Computed values

According to G0W0 from r2SCAN, AgNbO3 (R3c) has a calculated Eg,dir − Eg (G0W0, no excitonic effects) of 0.04 eV.

At the G0W0 from r2SCAN level, Cs3Rb5(SH)4I4 (R3m) shows a calculated Eg,dir − Eg (G0W0, no excitonic effects) of 0.00 eV.

According to G0W0 from r2SCAN, Cd2GaF7 (Pnma) has a calculated Eg,dir − Eg (G0W0, no excitonic effects) of 0.08 eV.

According to G0W0 from r2SCAN, S6As4O6 (R-3m) has a calculated Eg,dir − Eg (G0W0, no excitonic effects) of 0.09 eV.

According to G0W0 from r2SCAN, CaHgTi2O6 (P42/nmc) has a calculated Eg,dir − Eg (G0W0, no excitonic effects) of 0.00 eV.

At the G0W0 from r2SCAN level, C12H11BNF3 (P1) shows a calculated Eg,dir − Eg (G0W0, no excitonic effects) of 0.00 eV.

According to G0W0 from r2SCAN, Ti4Hg3SrO12 (Im-3) has a calculated Eg,dir − Eg (G0W0, no excitonic effects) of 0.00 eV.

At the G0W0 from r2SCAN level, SnTi2CaO6 (R3) shows a calculated Eg,dir − Eg (G0W0, no excitonic effects) of 0.12 eV.